{"compound": "AlN(0001) with 3/4 ML of F (1 ML = one per top-layer Al atom)", "system": "surface Al atom (bonded to F and 3 N; 1.7 Å below the surface's top heavy atom; one of 3 alike)", "method": "HSE06 ΔSCF on r2SCAN+rVV10 geometries", "remark": "its lab check passed, but had no case like this; the slab has an unscreened polarization field; its calibration, in a metal, may not carry over", "Al 2p3/2 ionization potential (IP, relative to vacuum, aligned to one experimental line) [eV]": 80.10}
{"compound": "YCuP2", "space_group": "P4/nmm", "system": "r2SCAN structure", "method": "HSE06 + Boltzmann transport with a constant mean free path", "remark": "the same calculation in r2SCAN missed its lab check; the mean Hall coefficient's sign depends on the scattering that is assumed; so anisotropic that a polycrystal's value can lie far from the mean; numerically unsure, as it hardly conducts in one direction", "ordinary RH (B ∥ a, B → 0, 295 K) [×10⁻¹⁰ m³/C]": 1.19, "low-field ordinary Hall coeff. (295 K, B ∥ c, n-type negative) [×10⁻¹⁰ m³/C]": 2.06, "directionally averaged low-field Hall coefficient R0 at T = 295 K [×10⁻¹⁰ m³/C]": 1.48}
{"compound": "β-Si3N4(0001) with 6.0 × 10¹⁴ OH/cm² and 6.0 × 10¹⁴ NH/cm²", "system": "etch step (*N)2(*NH)Si(OH) + HF(g) → (*N)2SiF(OH)···*NH2 (HF adding across the Si-N back bond (to *NH)), computational cell spanning 1.50 nm² in the surface plane", "method": "r2SCAN+rVV10", "remark": "the surface is metastable, as it has a lower form", "Si–F distance of the newly created bond at the product geometry [Å]": 1.74, "N–H distance of the newly created bond at the product geometry [Å]": 1.03}
{"compound": "gaseous AlHCl2", "system": "name: dichlorohydridoaluminium", "method": "ωB97M-V//ωB97X-D3(BJ)", "ΔE_relax (cation, neutral geometry → cation geometry) [eV]": -0.62}